DFT results

Task: estimate the DFT-r2SCAN result for Ti2NbV(010) surface in Imm2.
Answer: E_surf 2.0 J m⁻²

Task: estimate the DFT-r2SCAN result for BaLaTaO5 in Pnma (spin polarization neglected).
Answer: computed E_g^dir 4.25 eV

Q: What does vdW-DF-cx give for La2NI3 in Cmme?
A: The average volume per atom is 34 Å³/atom.

Task: estimate the r²SCAN+rVV10 result for LiCoTaS3 in P3m1.
Answer: average volume per atom 16 Å³/atom

Task: estimate the DFT-r2SCAN result for PrZn3WN5 in Pna2_1 (remark: 4f levels left out).
Answer: computed E_g^dir 2.05 eV

Task: estimate the r²SCAN+U+rVV10 result for CuCoAsO5 in P-1.
Answer: net spin moment 0.0 μB per atom

Q: What does r²SCAN+rVV10 give for Mn2Au3Sb3 in P31?
A: The ΔE_f is -0.2 eV atom⁻¹.

Task: estimate the r²SCAN, harmonic result for Na4Li2Cu4SiTe7 in C222_1.
Answer: lowest Γ-point optical phonon frequency (r2SCAN, negative if imaginary) -33 cm⁻¹, r2SCAN maximum zone-center phonon frequency without the nonanalytic correction 391 cm⁻¹, ω_min at cell-doubling q-points (r2SCAN, negative if imaginary) -33 cm⁻¹, frequency of the most unstable phonon mode from r2SCAN (negative, or 0 if all modes are stable) -33 cm⁻¹ and r²SCAN maximum phonon frequency ω_max 393 cm⁻¹

Task: estimate the r²SCAN+rVV10 result for the (110) surface of HgCdSi2P4 in I-4.
Answer: E_surf 0.9 J m⁻²

Task: estimate the DFT-r2SCAN result for MnSc2In2Al3O12 in P-6m2.
Answer: average volume per atom 11 Å³/atom

Task: estimate the DFT-r2SCAN result for Ag2CuSO3F4(1-10) surface in P1.
Answer: E_surf 0.3 J m⁻²

Task: estimate the r²SCAN+rVV10 result for Bi2GeSe4 in R-3m.
Answer: ΔE_f -0.4 eV atom⁻¹